Relaxed structures from a DFT study of Al on La's site next to Si on La's site in La2O3 (P-3m1)

They can include metastable forms and reference structures, such as a clean host or a free molecule. Learned potentials proposed many of the starting structures, and made any amorphous part.

A periodic cell (AlLa46O72Si, charge -1), relaxed in HSE06:
120
Lattice="0 13.5758 0 11.757 -6.7879 0 0 -6.7879 -12.2783" pbc="T T T"
Al 1.902 -5.638 -11.507
O 1.98 -1.056 -11.465
O 9.864 -7.924 -11.353
O 0.4 -4.656 -11.362
O 3.455 -4.729 -11.381
O 11.701 -4.535 -11.421
O 5.819 -1.203 -11.378
O 9.728 -1.162 -11.434
O 7.952 2.222 -11.372
O 5.588 -8.408 -11.334
O 7.726 -4.571 -11.315
O 4.189 2.75 -11.323
O 1.772 6.268 -10.966
La 3.806 -2.356 -10.754
La 7.929 -9.104 -10.722
La 5.676 -5.747 -10.659
La 9.772 -5.651 -10.716
La 0.127 -2.261 -10.737
La 7.796 -2.302 -10.731
La 11.719 -2.235 -10.729
La 5.966 1.059 -10.705
La 9.954 1.096 -10.747
La 1.939 1.207 -10.701
Si 4.666 4.093 -10.377
O 5.966 3.343 -9.42
O 9.882 -10.238 -9.293
O 7.651 -6.874 -9.287
O 5.672 -3.533 -9.317
O 0.102 -0.017 -9.294
O 3.88 0.181 -9.3
O 9.8 -3.356 -9.227
O 7.728 0 -9.228
O 1.589 3.289 -9.214
O 2.008 -3.014 -9.136
O 11.352 -0.048 -9.109
O 4.244 -6.501 -8.911
La 2.29 5.765 -8.549
La 0.014 8.948 -7.767
La 9.806 -7.972 -7.72
La 3.92 -4.48 -7.663
La 7.834 -4.528 -7.691
La 1.939 -1.109 -7.688
La 5.855 -1.069 -7.673
La 9.85 -1.137 -7.657
La 7.851 2.222 -7.694
La 0 2.366 -7.679
La 3.822 2.386 -7.748
La 5.85 5.756 -7.65
O 11.725 -9.084 -7.06
O 9.773 -5.711 -7.131
O 7.763 -2.283 -7.07
O 5.818 1.198 -7.092
O 7.831 4.488 -7.093
O 1.982 7.82 -7.111
O 3.946 -2.165 -6.991
O 9.74 1.145 -7.004
O 1.961 1.196 -7.038
O 3.781 4.693 -6.996
O 5.936 -5.586 -6.899
O 0.066 4.591 -6.927
O 11.719 2.188 -5.374
O 3.901 2.373 -5.363
O 9.748 -7.944 -5.313
O 7.937 -4.52 -5.279
O 7.812 2.27 -5.254
O 3.918 -4.46 -5.153
O 11.714 -4.525 -5.212
O 1.949 -1.15 -5.184
O 5.887 -1.105 -5.213
O 9.774 -1.119 -5.185
O 5.9 5.664 -5.201
La 11.718 -9.121 -4.648
La 9.806 -5.712 -4.628
La 7.833 -2.289 -4.589
La 11.744 -2.254 -4.614
La 1.99 1.164 -4.637
La 5.809 1.184 -4.621
La 9.77 1.15 -4.573
La 7.837 4.501 -4.6
La 3.917 4.559 -4.616
La 1.924 7.997 -4.64
La 5.935 -5.611 -4.533
La 3.918 -2.195 -4.542
O 1.957 5.713 -4.337
O 3.923 0.281 -3.255
O 1.612 10.083 -3.181
O 11.726 -6.901 -3.09
O 6.169 -3.5 -3.07
O 5.824 3.307 -3.059
O 9.804 3.4 -3.101
O 9.817 -3.396 -3.004
O 7.753 -0.004 -2.963
O 1.972 3.123 -3.028
O 7.916 6.792 -3.035
O 11.539 0.175 -2.905
O 4.166 6.948 -2.895
O 3.875 -2.246 -1.843
La 1.845 -1.189 -1.744
La 0.023 2.3 -1.67
La 5.904 -1.191 -1.57
La 3.869 2.227 -1.645
La 11.717 2.245 -1.552
La 9.773 5.637 -1.556
La 1.984 5.738 -1.636
La 4.031 9.038 -1.553
La 7.922 -4.531 -1.517
La 9.821 -1.095 -1.531
La 7.731 2.191 -1.475
La 5.85 5.658 -1.529
O 1.918 0.994 -1.016
O 9.918 -5.663 -0.885
O 0.056 4.522 -0.934
O 3.875 4.486 -0.944
O 7.808 4.47 -0.896
O 2.061 8.007 -0.859
O 7.852 -2.239 -0.815
O 5.766 1.008 -0.774
O 9.692 1.15 -0.811
O 5.944 7.908 -0.792
O 0.044 11.346 -0.826

A periodic cell (AlLa46O72Si, charge -1), relaxed in DD-r2SCAN (22.5% exact exchange):
120
Lattice="0 13.59 0 11.7693 -6.795 0 0 -6.795 -12.2225" pbc="T T T"
Al 1.917 -5.639 -11.501
O 3.466 -4.742 -11.35
O 11.727 -4.557 -11.389
O 9.755 -1.168 -11.403
O 1.986 -1.076 -11.427
O 5.598 -8.425 -11.305
O 9.885 -7.943 -11.319
O 0.417 -4.677 -11.33
O 7.748 -4.58 -11.278
O 5.84 -1.204 -11.339
O 7.965 2.221 -11.331
O 4.202 2.747 -11.287
O 1.785 6.25 -11.067
La 7.946 -9.112 -10.689
La 9.793 -5.667 -10.679
La 3.824 -2.355 -10.719
La 0.13 -2.284 -10.711
La 7.819 -2.308 -10.693
La 11.74 -2.252 -10.701
La 5.981 1.055 -10.673
La 9.975 1.085 -10.714
La 1.956 1.197 -10.675
La 5.691 -5.762 -10.637
Si 4.675 4.095 -10.359
O 5.966 3.354 -9.397
O 9.915 -10.252 -9.278
O 7.668 -6.885 -9.279
O 5.7 -3.527 -9.285
O 0.1 -0.02 -9.255
O 3.891 0.138 -9.287
O 9.832 -3.366 -9.212
O 7.787 -0.006 -9.221
O 1.614 3.267 -9.194
O 2.009 -3.06 -9.092
O 11.435 -0.09 -9.11
O 4.239 -6.517 -8.905
La 2.279 5.759 -8.529
La 0.048 8.966 -7.761
La 9.836 -7.986 -7.712
La 3.922 -4.492 -7.657
La 7.842 -4.542 -7.694
La 1.954 -1.116 -7.674
La 5.865 -1.091 -7.673
La 9.88 -1.147 -7.657
La 7.88 2.216 -7.702
La 0.012 2.35 -7.667
La 3.832 2.388 -7.738
La 5.854 5.744 -7.65
O 9.788 -5.721 -7.122
O 7.79 -2.292 -7.076
O 5.838 1.189 -7.109
O 7.85 4.487 -7.1
O 1.993 7.808 -7.095
O 11.75 -9.096 -7.042
O 3.959 -2.176 -6.981
O 9.78 1.14 -7.02
O 1.977 1.189 -7.021
O 3.776 4.691 -6.984
O 5.948 -5.606 -6.905
O 0.101 4.589 -6.933
O 11.749 2.197 -5.361
O 3.924 2.362 -5.351
O 9.772 -7.959 -5.297
O 7.945 -4.53 -5.28
O 7.838 2.262 -5.27
O 3.935 -4.47 -5.152
O 11.739 -4.538 -5.194
O 1.963 -1.152 -5.185
O 5.904 -1.116 -5.217
O 9.801 -1.128 -5.197
O 5.916 5.659 -5.206
La 11.754 -9.125 -4.626
La 9.818 -5.72 -4.626
La 7.855 -2.294 -4.595
La 9.797 1.145 -4.582
La 2.005 1.152 -4.619
La 5.837 1.17 -4.633
La 0.009 4.54 -4.616
La 7.853 4.495 -4.605
La 3.926 4.558 -4.607
La 1.943 7.997 -4.63
La 5.945 -5.628 -4.54
La 3.926 -2.205 -4.523
O 1.97 5.717 -4.355
O 3.958 0.253 -3.251
O 1.665 10.091 -3.176
O 11.751 -6.902 -3.082
O 6.159 -3.496 -3.075
O 5.862 3.314 -3.067
O 9.814 3.385 -3.1
O 9.817 -3.404 -3.02
O 7.786 -0.007 -2.995
O 1.999 3.166 -3.05
O 7.919 6.798 -3.041
O 11.575 0.152 -2.927
O 4.168 6.934 -2.921
O 3.886 -2.248 -1.815
La 1.873 -1.184 -1.66
La 3.902 2.237 -1.667
La 0.024 2.294 -1.707
La 1.996 5.724 -1.662
La 5.915 -1.194 -1.596
La 9.839 -1.106 -1.557
La 11.742 2.233 -1.571
La 9.795 5.639 -1.579
La 5.875 5.662 -1.552
La 4.035 9.048 -1.579
La 7.932 -4.537 -1.535
La 7.764 2.196 -1.501
O 1.938 1.041 -1.065
O 0.059 4.512 -0.959
O 3.9 4.489 -0.957
O 9.933 -5.668 -0.903
O 7.829 4.474 -0.913
O 2.074 7.999 -0.881
O 0.034 11.332 -0.854
O 7.867 -2.243 -0.836
O 5.79 1.01 -0.799
O 9.717 1.139 -0.834
O 5.952 7.914 -0.813

A periodic cell (AlLa46O72Si, charge -1), relaxed in r2SCAN:
120
Lattice="0 13.632 0 11.8057 -6.816 0 0 -6.816 -12.2535" pbc="T T T"
Al 1.924 -5.657 -11.521
O 1.991 -1.08 -11.459
O 3.481 -4.756 -11.372
O 0.417 -4.69 -11.35
O 11.765 -4.572 -11.418
O 5.861 -1.207 -11.369
O 9.787 -1.171 -11.431
O 7.988 2.229 -11.361
O 5.611 -8.443 -11.333
O 9.916 -7.967 -11.349
O 7.771 -4.594 -11.307
O 4.207 2.752 -11.314
O 1.792 6.267 -11.074
La 7.969 -9.138 -10.714
La 5.708 -5.779 -10.665
La 9.824 -5.684 -10.705
La 3.838 -2.361 -10.743
La 0.128 -2.292 -10.737
La 7.845 -2.314 -10.72
La 11.779 -2.259 -10.728
La 5.999 1.059 -10.699
La 10.004 1.091 -10.739
La 1.964 1.199 -10.701
Si 4.685 4.11 -10.383
O 5.987 3.365 -9.415
O 9.944 -10.283 -9.301
O 7.692 -6.907 -9.3
O 5.716 -3.537 -9.309
O 0.104 -0.02 -9.28
O 3.9 0.13 -9.312
O 9.866 -3.375 -9.237
O 7.811 -0.007 -9.244
O 1.623 3.278 -9.217
O 2.019 -3.068 -9.114
O 11.464 -0.082 -9.129
O 4.251 -6.541 -8.927
La 2.282 5.777 -8.543
La 3.845 2.395 -7.761
La 0.045 8.993 -7.785
La 9.865 -8.01 -7.734
La 7.867 -4.557 -7.717
La 3.934 -4.506 -7.68
La 1.96 -1.119 -7.697
La 5.884 -1.096 -7.695
La 9.909 -1.15 -7.679
La 7.901 2.223 -7.723
La 0.012 2.358 -7.689
La 5.875 5.76 -7.672
O 11.785 -9.125 -7.062
O 9.819 -5.739 -7.141
O 7.814 -2.3 -7.094
O 5.855 1.19 -7.128
O 7.876 4.501 -7.115
O 1.998 7.832 -7.115
O 3.972 -2.185 -6.996
O 9.808 1.145 -7.036
O 1.984 1.192 -7.04
O 0.105 4.607 -6.953
O 3.788 4.705 -7.003
O 5.967 -5.623 -6.924
O 11.785 2.203 -5.376
O 3.935 2.369 -5.367
O 9.803 -7.984 -5.311
O 7.97 -4.545 -5.294
O 7.86 2.269 -5.282
O 11.775 -4.551 -5.21
O 3.948 -4.485 -5.168
O 1.968 -1.155 -5.199
O 5.923 -1.12 -5.231
O 9.831 -1.132 -5.21
O 5.936 5.677 -5.219
La 11.789 -9.155 -4.638
La 9.85 -5.738 -4.637
La 5.964 -5.645 -4.552
La 7.879 -2.301 -4.605
La 9.826 1.149 -4.592
La 2.011 1.155 -4.631
La 5.854 1.173 -4.642
La 7.878 4.509 -4.615
La 0.009 4.554 -4.629
La 3.941 4.571 -4.619
La 1.949 8.023 -4.642
La 3.939 -2.213 -4.537
O 1.977 5.734 -4.377
O 3.968 0.253 -3.262
O 1.671 10.124 -3.187
O 11.787 -6.922 -3.091
O 6.178 -3.506 -3.085
O 2.006 3.175 -3.054
O 5.879 3.322 -3.074
O 9.846 3.394 -3.112
O 9.845 -3.416 -3.026
O 7.811 -0.006 -3.001
O 7.946 6.82 -3.049
O 11.614 0.152 -2.933
O 4.179 6.953 -2.926
O 3.898 -2.255 -1.81
La 1.879 -1.189 -1.674
La 3.913 2.245 -1.671
La 0.024 2.301 -1.713
La 2.002 5.741 -1.665
La 5.934 -1.197 -1.601
La 9.869 -1.11 -1.564
La 11.779 2.239 -1.577
La 5.893 5.679 -1.559
La 9.826 5.657 -1.585
La 4.047 9.074 -1.584
La 7.957 -4.551 -1.542
La 7.787 2.202 -1.508
O 1.944 1.04 -1.063
O 0.059 4.525 -0.961
O 3.912 4.503 -0.958
O 9.964 -5.685 -0.905
O 7.855 4.488 -0.917
O 2.08 8.023 -0.885
O 0.035 11.367 -0.857
O 7.891 -2.25 -0.838
O 5.807 1.014 -0.803
O 9.748 1.143 -0.837
O 5.971 7.939 -0.816
